1. K<sub>2</sub>FeH<sub>5</sub> in Cm, no. 8: r2SCAN meta-GGA density ρ 2.11 g/cc, cohesive energy (E<sub>coh</sub>) 2.40 eV atom⁻¹
2. Cs<sub>2</sub>Co<sub>2</sub>O<sub>5</sub> in P321, no. 150: r2SCAN+U density ρ 3.59 g/cc, energy relative to competing phases 124 meV atom⁻¹